MgLaBaSbO<sub>6</sub> (space group F-43m), electrons
functional: HSE06 + SOC
maximum power factor divided by relaxation time at 300 K: 7.2 ×10¹⁰ W/(m K² s)
maximum power factor divided by relaxation time at 600 K: 22 ×10¹⁰ W/(m K² s)

SrGeTeO6 (space group P312), interstitial O
functional: r2SCAN with HSE06 band edges
number of unpaired electrons in the +2 charge state: 0.00

NaIrAs (space group P4/nmm)
functional: r²SCAN
principal EFG component V<sub>zz</sub> at the Ir site: 5.03 ×10²¹ V/m²
Ir-site field-gradient asymmetry parameter: 0.00

intermetallic CoNiPd<sub>6</sub> (space group P4/mmm)
functional: r²SCAN
cobalt 3d occupation number per atom: 7.5
centre of gravity of the occupied Co 3d states with respect to the Fermi energy: -2.70 eV
nickel 3d occupation number per atom: 8.7
centre of gravity of the occupied Ni 3d states with respect to the Fermi energy: -1.94 eV
palladium 4d occupation number per atom: 9.3
centre of gravity of the occupied Pd 4d states with respect to the Fermi energy: -2.89 eV

Cr2IrC (space group R3m)
functional: r²SCAN
principal EFG component V<sub>zz</sub> at the Ir site: -8.56 ×10²¹ V/m²
Ir-site field-gradient asymmetry parameter: 0.01
Ir quadrupolar coupling constant C<sub>Q</sub> (absolute value): 169 MHz
position of the highest-frequency peak in the iridium NQR spectrum: 84.4 MHz

AuAgTeSe<sub>3</sub> (space group P2<sub>1</sub>/m)
functional: r2SCAN + SOC
remark: The undoped crystal's own electrons and holes change the coefficient by 10 μV/K or more up to 10¹⁹ per cm³ at 300 K, up to 10²⁰ at 600 K and up to 10²⁰ at 900 K, and the second set's often at heavier doping and lower temperature too. Those values hang on the overlap, and on giving electrons and holes the same relaxation time. r2SCAN can close a real gap. HSE06 gives these bands a gap of 0.28 eV
intrinsic Seebeck coefficient at 600 K with DOS scattering: 5 μV K⁻¹

intermetallic Ti<sub>5</sub>Mn<sub>4</sub>Ir (space group P4/mmm)
functional: r²SCAN
principal EFG component V<sub>zz</sub> at the Ir site: -10.6 ×10²¹ V/m²
Ir-site field-gradient asymmetry parameter: 0.00
Ir quadrupolar coupling constant C<sub>Q</sub> (absolute value): 209 MHz
position of the highest-frequency peak in the iridium NQR spectrum: 105 MHz

Rb2Au2P2S6 (space group C2/m)
functional: r2SCAN+rVV10
Au quadrupolar coupling constant C<sub>Q</sub> (absolute value): 692 MHz
position of the highest-frequency peak in the gold NQR spectrum: 346 MHz

barium phosphide (Ba<sub>2</sub>P) (space group Pnnm)
functional: r2SCAN+rVV10
formation energy from the elements: -1.00 eV atom⁻¹

zinc indium tin phosphide (ZnIn<sub>2</sub>SnP<sub>4</sub>) (space group I-42m)
functional: r²SCAN
effective mass of the hole polaron: 0.47 m0

chalcostibite CuSbS<sub>2</sub>, r2SCAN+rVV10 optimized structure
functional: G₀W₀@r2SCAN
theoretical band-gap energy: 1.60 eV
experimental value: band gap 1.5 eV (approximate)

film of MoN(10-10) on Cu<sub>2</sub>ZnGeSe<sub>4</sub>(001)
functional: r2SCAN+rVV10
remark: this method failed a lab check: work of separation
ideal work of separation: 0.77 J/m²

calcium hafnium zirconium nitride (Ca<sub>3</sub>HfZr<sub>2</sub>N<sub>6</sub>) (space group C2/m), Nb-on-Zr substitution, under the most favorable growth conditions for the defect
functional: r2SCAN with HSE06 band edges
remark: further charges may be stable
formation energy with the Fermi level at midgap: -0.72 eV

magnesium tantalum oxide (MgTa<sub>2</sub>O<sub>6</sub>) (space group P4<sub>2</sub>/mnm), W-on-Ta substitution
functional: r2SCAN with HSE06 band edges
transition level ε(3-/2-) measured from the VBM: 4.38 eV
transition level ε(3-/2-) measured down from the CBM: 0.03 eV

intermetallic MnNi<sub>4</sub> (space group I4/m)
functional: r2SCAN + SOC
magnetocrystalline anisotropy coefficient: -0.58 MJ/m³
magnetocrystalline anisotropy energy: -0.040 meV per magnetic atom

Fe<sub>2</sub>H<sub>3</sub>P<sub>3</sub>O<sub>9</sub> (space group P6<sub>3</sub>/m), 300 K
functional: r2SCAN+U
median v<sub>g</sub> (heat carriers, highest-κ direction): 2.8 km s⁻¹
median relaxation time of heat-carrying phonons along the highest-κ direction: 11 ps

BaAuSi (space group P213)
functional: r²SCAN
Au quadrupolar coupling constant C<sub>Q</sub> (absolute value): 555 MHz
position of the highest-frequency peak in the gold NQR spectrum: 278 MHz

Lu<sub>2</sub>SiO<sub>5</sub> (space group P2<sub>1</sub>/c), neutral Si monovacancy, Si-rich
functional: r²SCAN
formation energy: 12.57 eV

intermetallic PdPtAu (space group P3m1)
functional: r²SCAN
principal EFG component V<sub>zz</sub> at the Pt site: -6.79 ×10²¹ V/m²
Pt-site field-gradient asymmetry parameter: 0.00

intermetallic TiVPt<sub>2</sub> (space group P4/mmm)
functional: r²SCAN
magnetic polarization J: 0.14 T
spin polarization at the Fermi level: 4 %

strontium osmium oxide (SrOs<sub>2</sub>O<sub>8</sub>) (space group C2/m)
functional: r2SCAN+rVV10
Os quadrupolar coupling constant C<sub>Q</sub> (absolute value): 214 MHz
position of the highest-frequency peak in the osmium NQR spectrum: 107 MHz

barium platinum iridium oxide (Ba<sub>2</sub>Pt<sub>3</sub>IrO<sub>12</sub>) (space group C2/m)
functional: r²SCAN
density of states at the Fermi level with spin-orbit coupling: 0.28 per eV per atom

cotunnite HfO<sub>2</sub> (space group Pnma), vanadium-on-Hf substitution
functional: r2SCAN with HSE06 band edges
transition level ε(0/+) measured from the VBM: 1.67 eV
transition level ε(0/+) measured down from the CBM: 3.31 eV
transition level ε(-/0) measured from the VBM: 2.34 eV
transition level ε(-/0) measured down from the CBM: 2.64 eV
transition level ε(2-/-) measured from the VBM: 4.33 eV
transition level ε(2-/-) measured down from the CBM: 0.65 eV

Ca2Au3Ga6 (space group P-62m)
functional: r²SCAN
Au quadrupolar coupling constant C<sub>Q</sub> (absolute value): 182 MHz
position of the highest-frequency peak in the gold NQR spectrum: 95.5 MHz